{"compound": "α-cristobalite SiO2(101) with 4.9 single silanols per nm²", "system": "band of the O-H stretch of hydrogen-bonded OH2 bonded to Mg (one mode per cell) at the reacting site before the step Mg-O-H* + Hf(NMe2)4 → Mg-O-Hf(NMe2)3* + HNMe2 (earlier: MgCp2 binds at O-H and loses Cp as CpH, then H2O replaces the grafted group's Cp with OH, releasing CpH), 1.6 nm² cell", "method": "DFT (PBEsol)", "remark": "not checked against measurements; other bonds also changed, which the equation doesn't show; rough, from few k-points", "infrared intensity (per cell, summed over both in-plane directions) [km/mol]": 1200}